Calculated properties

| compound | symmetry | method | result |
|---|---|---|---|
| tetragonal Ba$_{4}$AsSe$_{3}$ | I4/mmm | r2SCAN+rVV10 | average partial charge on barium by Bader partitioning 1.41 e; average partial charge on arsenic by Bader partitioning -1.33 e; average partial charge on selenium by Bader partitioning -1.43 e |
| monoclinic Ba(SeH)I | C2/m | r2SCAN+rVV10 | average partial charge on barium by Bader partitioning 1.51 e; average partial charge on hydrogen by Bader partitioning -0.08 e; average partial charge on selenium by Bader partitioning -0.66 e; average partial charge on iodine by Bader partitioning -0.78 e |
| orthorhombic Cs$_{2}$Al$_{2}$Si$_{3}$O$_{10}$ | Fdd2 | DFT-r2SCAN | average partial charge on cesium by Bader partitioning 0.91 e; average partial charge on aluminum by Bader partitioning 2.58 e; average partial charge on silicon by Bader partitioning 3.33 e; average partial charge on oxygen by Bader partitioning -1.70 e |
| Li3Fe(CO3)(PO4) | P21/m | r2SCAN+U | average partial charge on lithium by Bader partitioning 0.91 e; average partial charge on iron by Bader partitioning 1.51 e; average partial charge on carbon by Bader partitioning 2.35 e; average partial charge on phosphorus by Bader partitioning 3.87 e; average partial charge on oxygen by Bader partitioning -1.50 e |
| orthorhombic MgCu$_{3}$Si$_{2}$ | Immm | DFT-r2SCAN | average partial charge on magnesium by Bader partitioning 1.64 e; average partial charge on copper by Bader partitioning -0.29 e; average partial charge on silicon by Bader partitioning -0.39 e |
| tetragonal VNiGa | I4mm | DFT-r2SCAN | average partial charge on vanadium by Bader partitioning 0.78 e; average partial charge on nickel by Bader partitioning -0.60 e; average partial charge on gallium by Bader partitioning -0.17 e |
| monoclinic C$_{13}$H$_{9}$N$_{3}$O | Cc | r2SCAN+rVV10 | average partial charge on carbon by Bader partitioning 0.18 e; average partial charge on hydrogen by Bader partitioning 0.15 e; average partial charge on oxygen by Bader partitioning -1.22 e; average partial charge on nitrogen by Bader partitioning -0.81 e |
| tetragonal KSn | I4$_{1}$/acd | DFT-r2SCAN | average partial charge on potassium by Bader partitioning 0.75 e; average partial charge on tin by Bader partitioning -0.75 e |
| triclinic C$_{18}$H$_{12}$Cl$_{2}$N$_{2}$O | P-1 | r2SCAN+rVV10 | average partial charge on carbon by Bader partitioning 0.12 e; average partial charge on hydrogen by Bader partitioning 0.09 e; average partial charge on oxygen by Bader partitioning -1.19 e; average partial charge on nitrogen by Bader partitioning -0.81 e; average partial charge on chlorine by Bader partitioning -0.24 e |
| monoclinic MgMnGe$_{2}$O$_{6}$ | P2$_{1}$/c | r2SCAN+U | average partial charge on magnesium by Bader partitioning 1.77 e; average partial charge on manganese by Bader partitioning 1.57 e; average partial charge on germanium by Bader partitioning 2.46 e; average partial charge on oxygen by Bader partitioning -1.38 e |
| CuFe(PO4)2 | P1 | r2SCAN+U | average partial charge on copper by Bader partitioning 1.45 e; average partial charge on iron by Bader partitioning 2.07 e; average partial charge on phosphorus by Bader partitioning 3.89 e; average partial charge on oxygen by Bader partitioning -1.41 e |
| FeOTe | Cmmm | DFT-r2SCAN | average partial charge on iron by Bader partitioning 1.42 e; average partial charge on oxygen by Bader partitioning -1.29 e; average partial charge on tellurium by Bader partitioning -0.14 e |
| BaPdPtSn | R3m | DFT-r2SCAN | average partial charge on barium by Bader partitioning 1.33 e; average partial charge on palladium by Bader partitioning -0.61 e; average partial charge on platinum by Bader partitioning -1.09 e; average partial charge on tin by Bader partitioning 0.37 e |
| CuGa2SeS3 | P1 | DFT-r2SCAN | average partial charge on copper by Bader partitioning 0.63 e; average partial charge on gallium by Bader partitioning 1.24 e; average partial charge on selenium by Bader partitioning -0.60 e; average partial charge on sulfur by Bader partitioning -0.84 e |
| ScZrPTe | R3m | DFT-r2SCAN | average partial charge on scandium by Bader partitioning 1.55 e; average partial charge on zirconium by Bader partitioning 1.65 e; average partial charge on phosphorus by Bader partitioning -1.99 e; average partial charge on tellurium by Bader partitioning -1.21 e |
| cadmium thiogallate (CdGa$_{2}$S$_{4}$) | - | DFT-r2SCAN | average partial charge on cadmium by Bader partitioning 0.95 e; average partial charge on gallium by Bader partitioning 1.32 e; average partial charge on sulfur by Bader partitioning -0.90 e |